First-principles data

When antipolar Pbca-Hf0.5Zr0.5O2 with 18.8% of the host cations replaced by erbium and 4.69% of the oxygen sites left vacant to compensate (fully relaxed Hf13Zr13Er6O61 supercell, one special quasi-random structure) is calculated with HSE06 on r²SCAN+rVV10 geometries (remark: not checked against measurements; the polar phase is strongly distorted; a more distorted form of the stress-free polar phase is lower; the antipolar phase is strongly distorted; a more distorted form of the stress-free antipolar phase is lower; 4f levels left out), the shift of the highest occupied level from its position in the polar Pca2_1 phase, using anion alignment is 0.09 eV and the CBO with respect to the polar Pca21 phase, aligned at the anions is 0.09 eV.
When Ti(NMe2)4 adsorbed on bare amorphous InGaZnO4 (molecular adsorption, coverage 0.86 nm⁻²) is calculated with r²SCAN+rVV10 (remark: one small patch, and a learned potential made the glass; at best metastable, as a reacted form is lower in r2SCAN+rVV10), the shortest bond from adsorbate N to surface Zn is 2.03 Å, the shortest bond from adsorbate Ti to surface O is 2.00 Å, the shortest bond from adsorbate N to surface Ga is 1.97 Å, the largest change in Ti–N bond distance upon adsorption is 0.286 Å, the largest change in C–N bond distance upon adsorption is 0.035 Å and the largest change in C–H bond distance upon adsorption is -0.013 Å.
We ran r²SCAN+rVV10 on the reaction Hf-O + NH3 → Hf-NH2 + H-O of one molecule with one Hf-O bond in a-HfSiO4 (transition state of the reaction at one 1.93 Å bond chosen for a low-energy saddle point, where the Hf under attack has 6 O neighbours and the leaving O has 2 Hf, its other bond lying at 144° to this one) (remark: a learned potential made the glass; other bonds change too; the attacked bond doesn't fully break) and found that its Bader charge on the attacked Hf atom is 2.60 e, its partial charge (Bader) on the leaving O is -1.28 e, its QTAIM charge of the molecule's N atom is -1.43 e and its Bader charge on the transferred H atom is 0.58 e.
We ran r²SCAN+rVV10//rev-vdW-DF2 on CH_ads + O_ads → OH_ads + C_ads on the (110) surface of tungsten (remark: not checked against measurements) and found that its ΔE_rxn (species adsorbed separately) is 1.42 eV.
We ran RPBE-D3//r²SCAN+rVV10 on SiF4 on the rutile SnO2 (110) surface, bare (coverage 0.78 per nm², reacted: split into SiF3 (on O and Sn) and F (on Sn), 1 Si-F bond opened) (remark: not checked against measurements; depends on the slab's thickness; other products may be lower) and found that its reactive adsorption energy from the gas (negative if exothermic) is -1.50 eV.
We ran PBEsol on a 3-atom Cu cluster on Rh(111) (lowest form found, unreacted with the surface) (remark: the same calculation in r2SCAN+rVV10 missed its lab check) and found that its energy gain per atom on clustering of isolated adatoms (positive if clustering is favorable) is 0.27 eV, its ΔE for detaching one adatom to infinite separation on the surface is 0.56 eV, its E/atom above the bulk metal is 0.38 eV and its per-atom atomization energy of the supported cluster, to free atoms and the bare surface is 3.70 eV.
When an oxygen-for-nitrogen substitution in hexagonal BN (at the measured lattice, charge 0, spin 1/2, about Cs symmetry, nucleus: N with 3 B at 1.43 to 1.46 Å, 3.88 Å from the atom with the most spin, mean of 2 alike) is calculated with HSE06 (remark: the sign means little, as η is near 1), the e²Qq/h (¹⁴N) is -0.19 MHz and the EFG asymmetry (V_xx − V_yy)/V_zz is 0.96.
When a surface Mo atom (bonded to O and 10 Mo, and to N of the adsorbate; 1.1 Å below the adsorbate-free surface's top heavy atom) beside intact adsorbed pyridine on p(2×1)-O/Mo(110) (0.5 ML, threefold hollow) (adsorption density 0.89 nm⁻²) is calculated with r²SCAN on r²SCAN+rVV10 geometries, the ground-state partial charge on Mo from Bader analysis is 0.46 e and the QTAIM charge of Mo in the presence of the core hole, including the hole's charge is 0.02 e.